DFT results

At the HSE06 on r²SCAN geometries level, an In atom (bonded to 6 O; 3.42 Å from the defect) at an O vacancy holding one H (charge +1; as H on metal; the missing O was bonded to 3 In and 1 Zn; nearest metals Zn at 1.8 Å, In at 2.1 Å, In at 2.5 Å, In at 2.6 Å and Zn at 3.6 Å) in amorphous In-Ga-Zn-O (In:Ga:Zn = 3:1:2) (remark: such values missed their lab check, which had only other elements; a learned potential made the glass) shows a quadrupole coupling C_Q of ¹¹⁵In of 130 MHz.

At the B2GP-PLYP-D3(BJ)//ωB97X-D3(BJ) level, the gas-phase dissociative electron attachment e⁻ + BMe3(AsH3) → BMe2(AsH3) + CH3⁻ (remark: not checked against measurements) shows a thermochemical threshold energy at 0 K of 3.96 eV.

According to r²SCAN + SOC, Pt2CdZn (space group P4/mmm) (remark: not checked against measurements) has an electron-phonon coupling constant λ of 0.155, a transport electron-phonon coupling constant λ_tr (along a) of 0.159, a transport electron-phonon coupling constant λ_tr (along c) of 0.160 and a logarithmic average phonon energy ω_log of 11.1 meV.

According to CCSD(T)//ωB97X-D3(BJ), gas-phase SeOF3 fragmenting into SeOF2 and atomic fluorine (remark: not checked against measurements) has a bond dissociation energy at 0 K of 0.75 eV.